DFT results

We ran anisotropic Eliashberg theory in PBEsol on La2SI (No. 166) and found that its superconducting temperature by anisotropic Eliashberg theory is 1.0 K.

When ScRuGe (No. 189) is calculated with anisotropic Eliashberg theory in PBEsol, the superconducting temperature by anisotropic Eliashberg theory is 0.2 K.

When C14 Laves phase ThTc2 is calculated with anisotropic Eliashberg theory in PBEsol, the superconducting temperature by anisotropic Eliashberg theory is 2.5 K. When it is measured, the superconducting temperature is 5.3 K (C-14).

When SrNiAl2Si (No. 107) is calculated with anisotropic Eliashberg theory in PBEsol, the superconducting temperature by anisotropic Eliashberg theory is 0.0 K.

We ran anisotropic Eliashberg theory in PBEsol on ScIrSi2 (Pnma) and found that its superconducting temperature by anisotropic Eliashberg theory is 0.0 K.

We ran anisotropic Eliashberg theory in PBEsol on Pd2AgAu (I4/mmm) and found that its superconducting temperature by anisotropic Eliashberg theory is 0.0 K.

We ran anisotropic Eliashberg theory in PBEsol on ReTcZn (P-3m1) and found that its superconducting temperature by anisotropic Eliashberg theory is 2.1 K.

When LiZnSi (No. 216) is calculated with anisotropic Eliashberg theory in PBEsol, the superconducting temperature by anisotropic Eliashberg theory is 1.0 K.

When CuTiS2 (No. 186) is calculated with anisotropic Eliashberg theory in PBEsol, the superconducting temperature by anisotropic Eliashberg theory is 5.1 K.

We ran anisotropic Eliashberg theory in PBEsol on A15 Nb3Si (No. 223) and found that its superconducting temperature by anisotropic Eliashberg theory is 22.4 K. Measurements on it find a superconducting temperature of 19 K (A15, made by megabar implosion, very little A15 phase present).

We ran anisotropic Eliashberg theory in PBEsol on AgCu2AsTe4 (I-42m) and found that its superconducting temperature by anisotropic Eliashberg theory is 0.0 K.

We ran anisotropic Eliashberg theory in PBEsol on Y3ScS2 (P4mm) and found that its superconducting temperature by anisotropic Eliashberg theory is 0.3 K.

When Ca2ZnGa2Si (No. 187) is calculated with anisotropic Eliashberg theory in PBEsol, the superconducting temperature by anisotropic Eliashberg theory is 0.0 K.

When AcMg2 (No. 194) is calculated with anisotropic Eliashberg theory in PBEsol, the superconducting temperature by anisotropic Eliashberg theory is 4.1 K.

We ran anisotropic Eliashberg theory in PBEsol on La2PI2 (No. 164) and found that its superconducting temperature by anisotropic Eliashberg theory is 0.0 K.

When MoAs (No. 187) is calculated with anisotropic Eliashberg theory in PBEsol, the superconducting temperature by anisotropic Eliashberg theory is 0.0 K.

We ran anisotropic Eliashberg theory in PBEsol on YbSn3 (No. 221) and found that its superconducting temperature by anisotropic Eliashberg theory is 0.0 K.

When Sc3SnC (Pm-3m) is calculated with anisotropic Eliashberg theory in PBEsol, the superconducting temperature by anisotropic Eliashberg theory is 0.0 K.

We ran anisotropic Eliashberg theory in PBEsol on Li2AgSn (No. 216) and found that its superconducting temperature by anisotropic Eliashberg theory is 0.0 K.

When Zr3Cd (No. 123) is calculated with anisotropic Eliashberg theory in PBEsol, the superconducting temperature by anisotropic Eliashberg theory is 1.9 K.

We ran anisotropic Eliashberg theory in PBEsol on LuGa3 (Pm-3m) and found that its superconducting temperature by anisotropic Eliashberg theory is 1.5 K. Measurements on it find a superconducting temperature of 2.3 K.

We ran anisotropic Eliashberg theory in PBEsol on LiPtTe (No. 216) and found that its superconducting temperature by anisotropic Eliashberg theory is 1.8 K.

When SrPt3P (I4mm) is calculated with anisotropic Eliashberg theory in PBEsol, the superconducting temperature by anisotropic Eliashberg theory is 4.2 K. As measured, SrPt3P (antiperovskite-based tetragonal, P4/nmm) has a superconducting temperature of 8.4 K.

When L11 PtAg is calculated with anisotropic Eliashberg theory in PBEsol, the superconducting temperature by anisotropic Eliashberg theory is 0.0 K.